- CrTi2 (space group I4/mmm), (101) face, 5.8 Å slab: LDA D(E) averaged from about 0.2 eV below to about 0.2 eV above EF 1.479 states/eV per atom
- SnPd2Pt2, thin film exposing the (100) face, ~9 Å thick ({100} of the parent tetragonal lattice), outermost Pd replaced by Cu: vdW-DF-C09 D(E) averaged from about 0.2 eV below to about 0.2 eV above EF 0.496 states/eV per atom
- ordered Cs0.25Rb0.75PbBr3 (space group Im-3m): PET-OMAD-S (machine-learned potential) E_f -1.3 eV atom⁻¹
- AlBN2 (space group P-4m2): HSE12s calculated E_gap 4.0 eV
- CuRh4 (space group I4/m), (110) face, 4.2 Å slab: PBEsol surface energy γ 3.0 J/m²
- Pt2W (space group Immm), substitutional calcium on the platinum site (Ca_Pt), Ca doping level: 10%: HSE06 D(E) averaged from about 0.4 eV below to about 0.4 eV above EF 0.468 states/eV per atom
- InTiHfN (space group P-3m1), neutral nitrogen monovacancy (V_N) (next to 6 Ti), 32-atom cell, chemical potentials of the pure elements: r2SCAN+SOC (remark: doubtful: it includes the strain energy of another functional's geometry) ΔEf 4.8 eV
- ZnRu2W (space group P4/mmm), (110) face, 8.6 Å slab: r2SCAN D(E) averaged from about 0.2 eV below to about 0.2 eV above EF 0.589 states/eV per atom
- ZnPdZrMg (space group F-43m), (110) face, 9.2 Å slab: HSE06 D(E) averaged from about 0.2 eV below to about 0.2 eV above EF 0.471 states/eV per atom
- MnCa2Br6 (space group C2/m), nanosheet, 2-layer slab: SCAN electron effective mass m* 1.49 m₀
- AlAg7 (space group P4/mmm), substitutional germanium on the aluminum site (Ge_Al), 1 of 4 replaced: HISS D(E) averaged from about 0.4 eV below to about 0.4 eV above EF 0.236 states/eV per atom
- Sc2Cu2Hf2AsS7 (space group Pmc21), far pair: r2SCAN (remark: doubtful: the cell, or its vacuum, may be too small for this result) pair interaction energy (negative = attractive) -0.026 eV
- Y4Sb3Bi (space group Pm-3m), neutral antimony-on-bismuth antisite defect (Sb_Bi), 32-atom host supercell: B3LYP calculated ε(lowest unoccupied) − ε(highest occupied) 0.000 eV
- AlCoRu (space group F-43m), neutral cobalt monovacancy (V_Co), 24-atom host supercell: r2SCAN mean outward NN displacement Δr around the defect -0.051 Å, maximum atomic displacement in the host lattice 0.051 Å
- ordered Ba4RhAs0.5P0.5 (space group P-1): r2SCAN (remark: doubtful: it includes the strain energy of another functional's geometry) mixing energy relative to Ba4RhP and Ba4RhAs in the C2/m structure 1.069 meV atom⁻¹
- Ta5Pt (space group Cmmm): MACE-MPA-0 (machine-learned potential) V/N 18 A^3/atom
- Cu2AuMg (space group P4/mmm), neutral copper monovacancy (V_Cu), 32-atom host supercell: HISS D(E) averaged from about 0.4 eV below to about 0.4 eV above EF 0.235 states/eV per atom
- MnFe2Ni3 (space group P4/nmm), (100) surface, 7.0 Å film: HSE06 calculated E_gap 0.0 eV
- Ni2PdPtFe2 (space group P4/mmm), (110) face, 7.4 Å slab: HSE06 magnetic moment 1.5 μB/atom
- TiV2Se6 (space group C2/m), sheet, 2 layers: r2SCAN+D3(BJ) calculated E_gap 0.0 eV
- Al2InP3 (space group P3m1), substitutional zinc on the aluminum site (Zn_Al) (site 4 of 4), 1 of 16 replaced: r2SCAN (remark: doubtful: the moment doesn't fit the electron count, so bands are partly filled on this k-mesh) net spin magnetic moment per cell 0.555 Bohr magnetons, maximum spin magnetic moment on a single atom 0.062 Bohr magnetons
- CsKPb2Bi2 (space group Cm), As substituting for Bi, 1 in 12: PBEsol (remark: doubtful: this method may have relaxed the cell to another structure than the given one) D(E) averaged from about 0.4 eV below to about 0.4 eV above EF 0.294 states/eV per atom
- Cu2RuSc8 (space group C2/m), (110) face, 13.4 Å slab: r2SCAN E_vac − EF 3.2 eV
- AlAu (space group Pnma), substitutional silver on the gold site (Ag_Au), Ag doping level: 6.25%: r2SCAN (remark: doubtful: the cells may differ in a second way, such as a distortion that only some of them made, so their differences needn't come from the stated change) lattice constant a 6.356 Å, length of lattice vector b 3.416 Å, lattice parameter c 6.331 Å, average distance from the dopant site to its 10 nearest neighbors 2.841 Å, change in average atomic volume -0.434 %
- ZnLaCa (space group I4mm), neutral calcium-on-zinc antisite defect (Ca_Zn), 27-atom host supercell: r2SCAN D(E) averaged from about 0.4 eV below to about 0.4 eV above EF 0.974 states/eV per atom
- CoFe2Mn2 (space group R-3m): r2SCAN V/N 10 A^3/atom
- In4HgAs4Se (space group R3m): PET-OMAD-S (machine-learned potential) V/N 28 A^3/atom
- RhIr2Cr (space group I-4m2): MACE-MPA-0 (machine-learned potential) V/N 14 A^3/atom
- Pd4HfScSi2 (space group Amm2): r2SCAN D(E) averaged from about 0.4 eV below to about 0.4 eV above EF 0.443 states/eV per atom
- ordered Ga0.2Al0.8P0.4As0.6 (space group Imm2): PBEsol directionally averaged hole effective mass (harmonic mean) 0.265 m₀, GH 42.77 GPa, polycrystalline Young's modulus (Hill) 108.3 GPa, Poisson's ratio from the Hill-averaged bulk and shear moduli 0.267, empirical-model Hv 6.458 GPa
- Rh2PdSe4 (space group Fd-3m): SevenNet-l3i5 (machine-learned potential) GH 12.50 GPa, polycrystalline Young's modulus (Hill) 35.69 GPa, c11 93.21 GPa, c12 77.52 GPa, c44 17.07 GPa, Poisson's ratio from the Hill-averaged bulk and shear moduli 0.428
- SbAs2Se6 (space group C2/c): PBEsol D(E) averaged from about 0.4 eV below to about 0.4 eV above EF 0.309 states/eV per atom, GH 19.60 GPa, polycrystalline Young's modulus (Hill) 49.36 GPa, Poisson's ratio from the Hill-averaged bulk and shear moduli 0.259, polycrystalline longitudinal elastic wave velocity vl 3.248 km/s, aggregate shear-wave velocity VS 1.851 km/s